First-principles data

Calculations on V(110) (Im-3m)/Bi(0001) (R-3m), coincidence cell 2 with r2SCAN+rVV10 yield a work of separation of 1.56 J/m², a shortest distance across of 2.70 Å and a contact potential of 0.863 eV. Calculations on MoO<sub>2</sub>(101) (P4<sub>2</sub>/mnm)/NiFe<sub>2</sub>O<sub>4</sub>(011) (Imma) [spinel (111)] with r2SCAN+rVV10 (remark: this method failed a lab check: work of separation) yield a work of separation of 3.05 J/m². Calculations on LaBi(100) (Fm-3m)/Si<sub>2</sub>CN<sub>4</sub>(100) (Aea2) with r2SCAN+rVV10 yield a shortest distance across of 2.42 Å and an interface dipole of -1.10 eV. With r2SCAN+rVV10, we obtain for NdNbO<sub>4</sub>(110) (C2/c)/Si(111) (Fd-3m), coincidence cell 2 a shortest distance across of 1.66 Å. Calculations on Ba<sub>2</sub>ZnN<sub>2</sub>(001) (I4/mmm)/SnO<sub>2</sub>(110) (P4<sub>2</sub>/mnm), coincidence cell 2 with r2SCAN+rVV10 yield a work of separation of 1.28 J/m², a shortest distance across of 2.66 Å and an interface dipole of -4.08 eV. With r2SCAN with HSE06 band edges, we obtain for a film of Sb<sub>3</sub>Ta on HfO<sub>2</sub> (remark: a learned potential made the glass; doubtful) a hole barrier of 3.32 eV. Calculations on La<sub>2</sub>O<sub>3</sub>(01-11) (P-3m1) with a CaF<sub>2</sub>(111) (Fm-3m) overlayer, coincidence cell 2 with r2SCAN+rVV10 with HSE06 band edges yield a valence offset (film less substrate) of -3.50 eV and a conduction offset (film less substrate) of 0.716 eV. With r2SCAN+rVV10 with HSE06 band edges, we obtain for the TiN(001)/BaO-terminated BaZrO<sub>3</sub>(001) interface an electron barrier of 1.02 eV.